Calculated properties

Cd3ZnTeS3 in Pmm2 / DFT-PBEsol / electron effective mass: 0.10 mₑ
Cs<sub>2</sub>CaMg<sub>2</sub>S<sub>4</sub> in C2/m / DFT-PBEsol (remark: without LO-TO splitting) / top zone-centre optical mode: 389 cm-1